MnV5Si2 (No. 115) was studied in DFT (r2SCAN), where its a equals 4.609 Å and its cell parameter along the c axis equals 4.632 Å.
Within DFT (PBEsol), Ca5Mg (P4/mmm) is found to have a mean density of states in a window of roughly ±0.2 eV centred on EF of 1.221 states/eV per atom, a VRH shear modulus G of 8.72 GPa, an E_VRH of 22.83 GPa, a C11 of 32.72 GPa, a C12 of 9.38 GPa and a C13 of 18.56 GPa.
The (100) surface of Rb2VF2Br4 (I4/mmm) (11.2 Å film) was studied in HSE03, where its E_vac − E_CBM equals 5.1 eV.
Within HISS, the (100) surface of WMo3C4 (Pmn21) (7.2 Å film) is found to have a work function Φ of 4.4 eV.
Mo6WNb2 (No. 12) was studied in PET-OMAD-S (machine-learned potential), where its VRH shear modulus G equals 84.97 GPa, its E_VRH equals 228.1 GPa, its Poisson's ratio (Hill) equals 0.342, its polycrystalline longitudinal elastic wave velocity vl equals 5.663 km/s, its polycrystalline shear wave velocity equals 2.774 km/s and its θD^el equals 369.7 K.
Hg8CdMgS8Se2 (No. 5) was studied in M06-2X, where its calculated energy gap equals 2.9 eV.
Within DD-PBE0, Y2LiNaF8 (No. 63) is found to have a calculated largest energy gap near the Fermi level of 12.75 eV and a calculated occupied-unoccupied gap of 12.75 eV.
Within DFT (r2SCAN), GaIn3Cu2Te8 (No. 22) is found to have an average distance from In to its 4 nearest neighbors of 2.797 Å.
Within DFT (PBEsol), the (100) surface of NiCoTa (No. 107) (thickness t = 7.8 Å) is found to have a mean density of states in a window of roughly ±0.2 eV centred on EF of 0.770 states/eV per atom, a spin polarization ratio near the Fermi energy of -19.86 % and a maximum local spin moment of 0.876 μB.
The (100) surface of Ag3PTe4 (No. 31) (thickness t = 8.7 Å) was studied in HISS, where its E_vac − E_VBM equals 5.0 eV.
A thin (010)-oriented layer of Ga6NiCo5 (slab thickness ca. 12 Å, Miller indices {110} in the underlying cubic lattice, Fe substitution at the outermost Co positions) was studied in hybrid DFT (HSE06), where its calculated energy gap equals 0.0 eV.
Within BEEF-vdW, the (101) surface of Fe2CoB2 (P4/mbm) (6.3 Å film) (remark: doubtful: it includes the strain energy of another functional's geometry) is found to have a surface energy per unit area of 2.9 J/m2.
Within hybrid DFT (HSE06), BaCu2InSe4 (I-42m) is found to have a mean density of states in a window of roughly ±0.4 eV centred on EF of 0.255 states/eV per atom.
Within DFT (r2SCAN), the (11-20) surface of Zn2Co3Nb2 (No. 166) (thickness t = 10.5 Å) is found to have a net magnetic moment μ of 0.2 Bohr magnetons per atom.
The neutral Te self-interstitial in MoTiSTe3 (No. 156) (54 atoms/cell) was studied in r2SCAN+rVV10, where its maximum host-atom displacement equals 1.271 Å.
Within hybrid DFT (HSE06), the (101) surface of Bi2AuY (No. 129) (thickness t = 8.3 Å) (remark: doubtful: it includes the strain energy of another functional's geometry) is found to have a surface energy per unit area of 0.6 J/m2.
A vanadium-on-Ti substitution in Nb2Ti3Ge3 (No. 193) (1/12 substitution) was studied in DFT (r2SCAN), where its a equals 7.641 Å, its cell parameter along the c axis equals 5.300 Å, its doped-site bond distance d_avg, averaged over the 5 nearest neighbours equals 2.658 Å and its relative change in mean atomic volume equals -0.282 %.
GeS2 (No. 137) was studied in B3LYP, where its calculated largest energy gap near the Fermi level equals 2.686 eV and its calculated occupied-unoccupied gap equals 2.686 eV. In the lab, GeS2 (amorphous) shows an optical gap of 3.07 eV (298 K, Tauc gap).
Within PET-OMat-S (machine-learned potential), Mn2CaNP (No. 63) is found to have a formation energy of -0.9 eV/atom.
A Cd-on-Pd substitution (next to 6 Al and 7 Pd) in Al3Pd5 (No. 55) (with 10% cadmium) was studied in DFT (r2SCAN), where its mean density of states in a window of roughly ±0.4 eV centred on EF equals 0.335 states/eV per atom.
Within DFT (r2SCAN), a neutral La vacancy defect in ZnAuLa2Si2 (No. 187) (pure-element reservoirs, 24-atom supercell) is found to have an energy of formation of 3.9 eV.
The (100) surface of Nb8Ta (No. 139) (thickness t = 9.8 Å) was studied in hybrid DFT (HSE06), where its calculated energy gap equals 0.0 eV.
Within DFT (r2SCAN), the neutral Nb self-interstitial in NbZnF6 (No. 149) (24 atoms/cell) is found to have a maximum host-atom displacement of 0.330 Å.
Within hybrid DFT (HSE06), the (100) surface of Nb4HfN5 (No. 87) (thickness t = 7.0 Å) is found to have a calculated energy gap of 0.0 eV.
Within hybrid DFT (HSE06), La substituting for Y (8-fold site) in Y3Pd2Ga (P4/mmm) (1 in 12) is found to have a mean density of states in a window of roughly ±0.4 eV centred on EF of 0.483 states/eV per atom.
Within DFT (r2SCAN), Nb substituting for Hf in HfWSi (Pnma) (1 in 8) is found to have an a of 6.885 Å, a b-axis length of 3.492 Å, a cell parameter along the c axis of 8.138 Å, a doped-site bond distance d_avg, averaged over the 9 nearest neighbours of 2.855 Å and a relative change in mean atomic volume of -0.700 %.
Within BEEF-vdW, a thin (010)-oriented layer of Cu2Ag2TeO6 (~9 Å thick, indexed on the ordered crystal's axes) (remark: not the ground state) is found to have a mean density of states in a window of roughly ±0.2 eV centred on EF of 0.310 states/eV per atom, a spin polarization ratio near the Fermi energy of -70.03 % and a maximum local spin moment of 0.576 μB.
Be2CdZn5S4Te4 (No. 8) was studied in hybrid DFT (HSE06), where its average volume per atom equals 23 A^3/atom.
Within DFT (r2SCAN), an Al-on-Zn substitution (site 4 of 5) in Zn5Hg2MgS8 (No. 156) (1/15 substitution) is found to have an energy of substitution of 0.4 eV.
Zn substituting for Ga in In3Ga2P2Sb3 (C2) (1 in 6) was studied in DFT-LDA (remark: doubtful: it includes the strain energy of another functional's geometry), where its energy of substitution equals 0.6 eV.
BaAuO2 (P63/mmc) was studied in DFT (r2SCAN), where its a equals 4.224 Å and its cell parameter along the c axis equals 12.04 Å.
Within rVV10, a 2D sheet of SnWNbS6 (No. 8) (thickness 1 layer) is found to have a calculated energy gap of 0.0 eV.